an MFM capacitor at 0 V (ferroelectric: tetragonal P4mm PbTiO3 (001), both electrodes: Cu (001)) (16 cation planes thick, ending in TiO2 below and PbO above, fcc Cu strained to fit the film, abrupt single-domain model, polarized toward the top interface, at the interface that the polarization points away from) was studied in r2SCAN+rVV10 (remark: not checked against measurements; the electrode is strained by up to 8.7%), where its areal density of O(film)–Cu(electrode) contacts equals 13.3 per nm², its minimum O(film)–Cu(electrode) interatomic distance d_min equals 1.92 angstrom, its mean contact distance d(O_film–Cu_electrode) equals 1.92 angstrom, its areal density of Ti(film)–Cu(electrode) contacts equals 26.6 per nm², its minimum Ti(film)–Cu(electrode) interatomic distance d_min equals 2.97 angstrom and its mean contact distance d(Ti_film–Cu_electrode) equals 2.97 angstrom.